compound & system & theory & remark & fraction of sites with stable charge state +1 [%] \\
\hline
hydrogen interstitial defect in a-In-Si-O, In/Si = 5/1 & 18 electron-trapping sites sampled, Fermi level at the CBM & r²SCAN & a learned potential made the glass; not checked against measurements & 100 \\
O vacancy filled by one H in amorphous In-Sn-Zn oxide, In:Sn:Zn atomic ratio 4:1:1 & 11 electron-trapping sites sampled, Fermi level at the CBM & r²SCAN & a learned potential made the glass; not checked against measurements & 100 \\
hydrogen interstitial defect in amorphous In-Sn-Zn oxide of metal composition In:Sn:Zn = 3:1:2 & 18 electron-trapping sites sampled, Fermi level at the CBM & HSE & a learned potential made the glass; not checked against measurements & 100 \\
interstitial H in amorphous Sn-Zn oxide (Sn:Zn = 2:1) & 12 sampled sites that can trap electrons, Fermi level at the conduction band minimum & HSE & a learned potential made the glass; not checked against measurements & 100 \\
H-occupied O vacancy in amorphous In-La oxide with In:La = 5:1 & 5 electron-trapping sites sampled, Fermi level at the CBM & HISS & a learned potential made the glass; not checked against measurements & 100 \\